Calculated properties

Within HSE06, tetragonal Y₂MnPt₄As₃ in #115 (fixed Y₂MnNi₄As₃ cell) is found to have a net magnetization of 0.40 μ_B/atom.

Within HSE06, cubic La₆GdSe₈ in #225 (-3.6% biaxial strain parallel to (001), zero out-of-plane strain) is found to have a net magnetization of 0.49 μ_B/atom.

Within rMS-RPBEl, tetragonal Ti₂Ag₃ in #139 (at 10 GPa) is found to have a net magnetization of 0.40 μ_B/atom.

Within r2SCAN, tetragonal La₂MnO₄ in #139 is found to have a net magnetization of 0.66 μ_B/atom.

tetragonal EuCuSH in #129 was studied in PBEsol, where its net magnetization equals 1.75 μ_B/atom.

Within TASK, tetragonal gadolinium fluorosulfide in #129 is found to have a net magnetization of 2.33 μ_B/atom.

Within PBEsol+SOC, tetragonal U₂Pd₂Sn in #127 is found to have a net magnetization of 0.67 μ_B/atom.

Within HSE06, cubic ZrFeCo₄ in #216 ((001) biaxial strain, ε = -3.6%) is found to have a net magnetization of 1.53 μ_B/atom.

Mo2Re2S3Te5 in P3m1 (at 0.5 GPa) was studied in r2SCAN, where its net magnetization equals 0.08 μ_B/atom.

tetragonal VRhAuZn in #119 (fixed TaRhAuZn cell) was studied in r2SCAN, where its net magnetization equals 0.54 μ_B/atom.

MoMn2Al5 in I4/mmm (-4.5% uniaxial strain along [100]) was studied in HSE06, where its net magnetization equals 0.85 μ_B/atom.

FeCo6Ga3 in P21/m was studied in PBEsol, where its net magnetization equals 0.92 μ_B/atom.

tetragonal Co₂CrS₄ in #121 was studied in TM, where its net magnetization equals 0.39 μ_B/atom.

Within HSE06, tetragonal Gd₂AgZn in #123 ((001) biaxial strain, ε = -2%) is found to have a net magnetization of 3.84 μ_B/atom.

cubic ScIrCoGe in #216 (fixed ScIrCoSn cell) was studied in r2SCAN, where its net magnetization equals 0.27 μ_B/atom.

Within PBEsol, tetragonal CrMg₂AuN in #123 (remark: not the ground state) is found to have a net magnetization of 0.48 μ_B/atom.